PtCu2P2 (Pc) was studied in r2SCAN+rVV10, where its D_calc equals 9.12 g/cm3, its decomposition energy ΔEd (compound minus competing phases) equals 78 meV atom⁻¹, its cohesive energy equals 4.70 eV atom⁻¹ and its electronic density of states at the Fermi level N(EF) equals 0.17 per eV per atom.